## RbCoNp₂S₄ (Cmcm, #63)
DFT-r2SCAN results
resistivity times mean free path along worst axis: 832 ×10⁻¹⁶ Ω m²
spin polarisation of current: 100 %

## RhPt₂Ge₃ (R3̄c, #167)
DFT-r2SCAN results
remark: metallic, and in good metals electrons carry most of the heat
bulk over shear modulus: 3.22
longitudinal sound speed: 4.52 km/s
transverse sound speed: 2.12 km/s
mean sound speed: 2.39 km/s
Debye temperature: 278 K
minimum lattice thermal conductivity: 0.75 W/(m K)